{"formula": "the reaction Ti(N(CH3)2)2(NH)* → Ti(N(CH3)2)(NH)* + N(CH3)2* on N/Ti-terminated TiN(100)", "xc": "rev-vdW-DF2", "r(Ti···N) of the scissile bond in the transition structure [angstrom]": 2.98, "imaginary frequency of the transition state (magnitude, rigid slab) [1/cm]": 148, "q_Bader(ads) at the TS [e]": -0.65, "ΔZPE‡ (forward) [eV]": -0.03}